{"formula": "rhombohedral RhNb4", "sg": "R-3m", "xc": "r2SCAN", "lattice constant a [angstrom]": 4.606, "lattice parameter c [angstrom]": 13.92}
{"formula": "rhombohedral SrLi4As2", "sg": "R-3m", "xc": "r2SCAN", "orientationally averaged effective hole mass (harmonic average) [m₀]": 0.389}
{"formula": "Si6C5Ge", "sg": "Pm", "case": "P substituting for C (site 5 of 5), 5% P", "xc": "LDA", "average DOS within approximately ±0.4 eV of the Fermi level [states/eV per atom]": 0.108}
{"formula": "tetragonal ordered FeGe0.5Si0.5", "sg": "P4/mmm", "xc": "PET-OMat-S (machine-learned potential)", "E_f [eV/atom]": -0.21}
{"formula": "Bi4Sb2S2Te7", "case": "two-dimensional crystal", "xc": "r2SCAN", "lattice constant a [angstrom]": 4.273, "b lattice parameter [angstrom]": 22.31, "thickness d from the bottommost to the topmost atom [angstrom]": 7.484}
{"formula": "tetragonal Ni3La4Sb8", "sg": "P-4m2", "xc": "PBEsol", "average DOS within approximately ±0.4 eV of the Fermi level [states/eV per atom]": 0.629}
{"formula": "trigonal Zn6S5Se", "sg": "P31m", "case": "neutral point defect V_Zn (site 2 of 3), 36-atom cell, from the pure elements", "xc": "rev-vdW-DF2", "remark": "doubtful: it includes the strain energy of another functional's geometry", "formation enthalpy [eV]": 3.77}
{"formula": "monoclinic Ge3Se2Te", "sg": "P21/m", "case": "(010) facet, 6.1 Å film", "xc": "PBEsol", "computed band gap [eV]": 0.33}